DFT results

r²SCAN gives LaRhPF in P4/nmm a color coordinate L* of 70, a color coordinate a* of 8, a CIELAB b* (+ yellow, − blue) of -4 and a CIELAB chroma of 9.
r²SCAN predicts that the Sr-Rh-Cu-In compound SrRhCuIn in R3m, rhombohedral has a color coordinate L* of 77, a color coordinate a* of 0.00, a CIELAB b* (+ yellow, − blue) of 4 and a CIELAB chroma of 4.